Computed values

HSE06 run on InGaZnO4 (P2/m), Pt on Ga's site, with its cations ordered, net spin 1 μB at charge 0 and 0 μB at charge -1 finished: transition level above valence band (0/-1) = 2.43 eV, transition level below conduction band (0/-1) = 0.59 eV
HSE06 + a hydrogenic model with r²SCAN's band mass run on rhombohedral Sb2Te3 (R-3m), N on Te's site, on the 6c site with 3 Sb neighbours at a mean 3.00 Å (remark: an unsure finite-size correction; spin-orbit coupling matters here, and is left out; this method missed its lab check) finished: transition level above valence band (0/-1) = 0.00 eV, transition level below conduction band (0/-1) = 0.43 eV
HSE06 run on HZO (HfZrO4) (Cmmm, No. 65), point defect As_O, Wyckoff site 4g with 1 Hf and 2 Zr neighbors at an average distance of 2.10 Å (remark: an unsure finite-size correction; the host's gap may be too narrow; not checked against measurements) finished: transition level above valence band (+5/+3) = 2.70 eV, transition level below conduction band (+5/+3) = 2.62 eV
HSE06 run on interstitial O in amorphous In-Ga-Zn oxide (In:Ga:Zn = 1:3:6), at a site where it rests at charge 0 as a peroxide ion, with O bonded to Zn at 2.04 Å, In at 2.27 Å, Zn at 2.34 Å, and O bonded to Zn at 1.99 Å, Zn at 2.12 Å (remark: a learned potential made the glass; not checked against measurements, and a related check on crystals missed; one site in one model) finished: transition level above valence band (0/-2) = 1.46 eV
rev-vdW-DF2 run on Si adatom on free-standing monolayer 2H-MoTe2 (remark: the same atoms are lower as another defect; such values missed their lab check) finished: transition level above valence band (+2/+1) = 0.04 eV, transition level below conduction band (+2/+1) = 1.07 eV, transition level relative to the vacuum level (+2/+1) = -5.04 eV, transition level above valence band (+1/0) = 0.59 eV, transition level below conduction band (+1/0) = 0.52 eV, transition level relative to the vacuum level (+1/0) = -4.49 eV
DD-RSH-CAM run on monoclinic gallium oxide, point defect Ag_i (remark: a lower state may be missing; less sure for a partly filled d or f shell; a charge may not be stable; the carriers may be the host's own; the host's gap may be too wide; this method missed its lab check) finished: transition level above valence band (+4/+3) = 0.59 eV, transition level below conduction band (+4/+3) = 5.16 eV
HSE06 run on wurtzite GaN (P63mc), interstitial Fe (remark: a lower state may be missing; less sure for a partly filled d or f shell; a charge may not be stable; the host's gap may be too narrow; this method missed its lab check) finished: transition level above valence band (+3/+2) = 0.15 eV, transition level below conduction band (+3/+2) = 3.06 eV
HSE06 run on cubic Y2O3 (Ia-3), interstitial Mg (remark: a lower state may be missing; the host's gap may be too narrow; this method missed its lab check) finished: transition level above valence band (+2/+1) = 4.75 eV, transition level below conduction band (+2/+1) = 0.91 eV, transition level above valence band (+1/0) = 4.99 eV, transition level below conduction band (+1/0) = 0.67 eV